Calculations on ordered Ba0.5Sr0.5Hf0.5Ti0.5O3 (Pmmm) with vdW-DF-cx yield a formation energy of -3.58 eV per atom.
Calculations on Zr2Ta3 (R-3m) with DFT (PBE) yield a density of states within about 0.4 eV of the Fermi level of 1.507 states/eV per atom.
Calculations on the (11-20) surface of GaAlP2 (P3m1) (5.7 Å film) with HSE06@PBE yield an ionization potential of 6.18 eV.
Calculations on LaYO3 (C2/m) with DFT (PBEsol) (remark: doubtful: it includes the strain energy of another functional's geometry) yield a formation energy of -3.53 eV per atom.
Calculations on a Si-on-C substitution in Cr3TaCN3 (P3m1) (1 in every 4 substituted) with DFT (PBEsol) yield a lattice constant a of 2.784 Å, a lattice constant c of 10.75 Å, a mean distance from the doped site to its 6 nearest neighbours of 2.309 Å and a change in volume per atom of 3.307 %.
Calculations on ZnAl2O4 spinel (Fd-3m) with DFT (PBEsol) yield a formation energy of -2.70 eV per atom. Measurements on it find a formation enthalpy of -2071 kJ/mol (298 K).
Calculations on a neutral N-site vacancy (site 1 of 4) in ordered Ge1.5Si1.5N4 (Imm2) (28-atom host supercell, chemical potentials taken from the elemental phases) with DFT (PBE) yield a formation energy of 3.60 eV.
Calculations on an ultrathin sheet of ZnAl2S4 (R3m) (layer number N = 1) with PBE+D3(BJ) yield a mean distance to the nearest neighbour of 2.270 Å, a height between the outermost atoms of 9.028 Å and a lattice constant a of 3.628 Å.
With DFT (r2SCAN), we obtain for an ultrathin sheet of ordered Sb2S1.5Te1.5 (remark: doubtful) an electron affinity of 4.13 eV.
Calculations on an ultrathin sheet of Bi3SbSe2Te4 with DFT (PBEsol) (remark: doubtful) yield an electron affinity of 4.82 eV.
Calculations on a (0 1 0)-oriented surface of monoclinic HfO2 (10.3 Å thick) with MACE-MPA-0+D3(BJ) (machine-learned potential) yield a surface energy of 2.81 J/m².
With DFT (PBE), we obtain for ordered In0.375Ga0.625As (Cm) a formation energy of -0.29 eV per atom.